Simulation summary

| Compound | Symmetry | Case | Method | Remark | Result |
|---|---|---|---|---|---|
| Sc6N5 | C2/m | - | hybrid DFT (HSE06) | - | formation energy -1.93 eV/atom |
| Y3O | P6322 | neutral Y interstitial, 24-atom cell, Y-rich | r2SCAN+D3(BJ) | - | formation energy 2.44 eV |
| AgZn2BO4 | I-42m, no. 121 | - | DFT (r2SCAN) | - | electron effective mass 0.30 m_e |
| SrTeO3 | P21/c | - | hybrid DFT (HSE06) | - | computed widest gap near the Fermi level 5.101 eV; computed gap between filled and empty levels 5.101 eV |
| KLaTa2O6 | Fm-3m, no. 225 | K-site Ca (CaK), 1 in every 4 substituted | PET-OMat-S (machine-learned potential) | - | substitution energy -0.22 eV |
| τ-Co20Al3B6 | - | B-site Se (SeB), 1 in every 6 substituted | DFT (r2SCAN) | - | density of states within about 0.4 eV of the Fermi level 0.825 states/eV per atom; spin polarisation near the Fermi level -54.17 %; largest spin moment on one atom 1.640 μB |
| Ga2AlP3 (010) surface | Cc, no. 9 | 5.8 Å slab | TASK | - | electron affinity 4.57 eV |
| CaB2GeO6 | R-3 | In substituting for Ge, 1 in 4 | hybrid DFT (HSE06) | - | computed widest gap near the Fermi level 5.949 eV; computed gap between filled and empty levels 0.000 eV; net spin moment of the cell 1 μB; largest spin moment on one atom 0.091 μB |
| GeSi8C | R3m | Pb substituting for Si (site 1 of 8), 1 in 32 | DFT-LDA | doubtful: it includes the strain energy of another functional's geometry | substitution energy 1.71 eV |
| V5Cr | Cmmm, no. 65 | - | DFT (PBEsol) | - | bulk modulus 209 GPa |
| alpha-Ta2C | P-3m1 | Au substituting for Ta, 1 in 18 | mBEEF | - | density of states within about 0.4 eV of the Fermi level 0.284 states/eV per atom |
| Ti4CrN4 | I4/m | - | DFT (r2SCAN) | - | lattice constant a 6.592 Å; lattice constant c 4.239 Å; density 5.400 g/cm³; mean distance to the nearest neighbour 2.016 Å; mean distance from Ti to its 5 nearest neighbours 2.088 Å |